Calculated properties

## Au3Cu2 in I4/mmm, Fe substituting for Cu, 1 in 10
HSE06 results
remark: doubtful: it includes the strain energy of another functional's geometry
energy of substitution: 0.4 eV

## Sn2Ge7Si7 in Pm, Sb(Sn) defect (next to 3 Ge and 1 Si), 1 in 4
BEEF-vdW results
energy of substitution: 0.4 eV

## Cu2ZnGeTe4 in I-42m, Ga(Cu) defect, 1 in 8
PET-OMAD-S (machine-learned potential) results
energy of substitution: 0.3 eV

## YHfB4 in P-3m1, Zr substituting for Hf, 1 in 9
optB86b-vdW results
remark: doubtful: it includes the strain energy of another functional's geometry
energy of substitution: 0.1 eV

## Y3Sc2InN6 in Cm, La(Y) defect (site 2 of 3), 1 in 6
LDA results
remark: doubtful: it includes the strain energy of another functional's geometry
energy of substitution: 2.0 eV

## δ-Al3Ni2 in P-3m1, Pt substituting for Al (6-fold site), 1 in 18
LDA results
remark: doubtful: it includes the strain energy of another functional's geometry
energy of substitution: 1.3 eV

## pyrochlore-type indium disilicate, Se(In) defect, 1 in 8
r²SCAN+D3(BJ)-ATM results
remark: doubtful: the cell isn't fully relaxed
energy of substitution: 5.7 eV

## K4Au7Ge2 in R-3m, Si(Ge) defect, 1 in 4
PET-OMat-S (machine-learned potential) results
energy of substitution: -0.1 eV

## Y2Pd4GaSn3 in C222, Pt(Pd) defect (site 2 of 3), 1 in 12
MS-B86bl results
remark: doubtful: it includes the strain energy of another functional's geometry
energy of substitution: 0.0 eV

## Ag2Cu in P3m1, Li(Ag) defect (site 6 of 6), 1 in 24
HSE06 results
energy of substitution: -0.5 eV

## K2H2MnOF5 in P21/m, N(O) defect, 1 in 4
HSE06 results
remark: not the ground state
energy of substitution: 4.5 eV

## LaYNi4Sn2 in P-6m2, Cu substituting for Ni (next to 1 La, 4 Ni, 3 Sn and 3 Y), 1 in 16
PBEsol results
energy of substitution: 0.2 eV

## Au7Ag2 in P-31m, Cd(Au) defect (next to 6 Ag and 6 Au), 1 in 21
r²SCAN results
remark: doubtful
energy of substitution: -0.2 eV

## KLi3Ta4O12 in Im-3, S substituting for O, 1 in 24
HSE06 results
remark: doubtful: it includes the strain energy of another functional's geometry
energy of substitution: 4.4 eV

## Ti2Sn in P63/mmc, Bi substituting for Ti (11-fold site), 1 in 24
HSE06 results
energy of substitution: 3.3 eV

## SrPt4P6 in C2/c, Si substituting for P (site 3 of 3), 1 in 24
r²SCAN+SOC results
energy of substitution: 1.0 eV